Calculated properties

orthorhombic ZnFe<sub>2</sub>O<sub>3</sub> (F222, no. 22)
functional: r²SCAN+U
magnetization M: 0.00 μB per atom